First-principles data

[PBEsol on r2SCAN+rVV10 geometries] short-circuited RhAl(110)/wurtzite AlN(0001)/RhAl(110) capacitor, 8 cation planes thick, CsCl-type RhAl strained to fit the film, abrupt single-domain model, polarized from bottom to top, with one N vacancy in the outermost layer at the bottom interface, one per 83 Å², neutral cell (remark: not checked against measurements; the electrode is strained by up to 6.4%; an electrode reconstructed): vacancy formation energy (relative to N2 at 0 K, uncorrected) = 2.26 eV
[PBEsol with a finer k-mesh on r2SCAN+rVV10 geometries] shorted Hf₀.₅Zr₀.₅O₂-based FeCAP (Pca21 phase, (111) orientation) with Ir(111) electrodes, 6 cation planes thick, ordered alloy, fcc Ir strained to fit the film, abrupt single-domain model, polarization counted from cubic fluorite, polarized from bottom to top, with one O vacancy just above cation plane 1 from the bottom (by its place in the cubic fluorite), on a site that is threefold in the bulk, one per 45 Å², neutral cell (remark: not checked against measurements; includes a local reversal of the film's polarization): vacancy formation energy (relative to O2 at 0 K, uncorrected) = 4.11 eV
[PBEsol with a finer k-mesh on r2SCAN+rVV10 geometries] short-circuited MoSi₂(110)/wurtzite AlN(0001)/MoSi₂(110) capacitor, 8 cation planes thick, tetragonal MoSi2 strained to fit the film, abrupt single-domain model, polarized from bottom to top, with one N vacancy in the outermost layer at the top interface, one per 75 Å², neutral cell (remark: not checked against measurements; an electrode reconstructed): vacancy formation energy (relative to N2 at 0 K, uncorrected) = 3.24 eV